First-principles data

| Compound | Case | Method | Remark | ΔV (vacuum above minus vacuum below) [V] |
|---|---|---|---|---|
| single CuInP₂S₆-type layer of AgGaP₂Se₆ | geometry optimization started from a polar phase | HSE06 on r²SCAN+rVV10 geometries | not checked against measurements; it has no polar well | 0.000 |